Crystal	Symmetry	Method	Result
orthorhombic NiP2TeO9	Pnma	r2SCAN+U shifted to the HSE06 gap	refractive index for 589 nm light polarised parallel to the a-axis 1.75; RI at 589 nm (along b) 1.73; c-axis refractive index at 589 nm 1.70
orthorhombic AlScY2	Imm2	r2SCAN	shear modulus μ 38.3 GPa; E 93.2 GPa; Poisson's ratio 0.22; ρ 3.94 g/cm^3; B 54.7 GPa; universal anisotropic index 0.80
tetragonal Mn5VTa4	P4/mmm	r2SCAN	N(EF) including spin-orbit coupling 0.39 per eV per atom; cohesive energy with SOC 5.20 eV/atom
orthorhombic SnGa3In12	Pmmm	r2SCAN	imaginary part of the interband dielectric function at 3 eV 5.0; imaginary part of the interband dielectric function at 5 eV 1.0
hexagonal Y10Ge3As3	P-62m	r2SCAN	shear modulus μ 51.7 GPa; E 127 GPa; Poisson's ratio 0.23; ρ 5.62 g/cm^3; B 75.8 GPa; universal anisotropic index 0.08
monoclinic V2CrNa3Te6	C2/m	HSE06	theoretical bandgap energy 0.00 eV
monoclinic KYbC2O6	C2/c	r2SCAN	effective valence band density of states (300 K) 1.1e+20 per cm³; energy separation to the next valence band of the same spin 0.05 eV; energy distance to the opposite-spin VBM 0.18 eV
HfAgIn2	P4/mmm	r2SCAN	ΔHf -0.18 eV/atom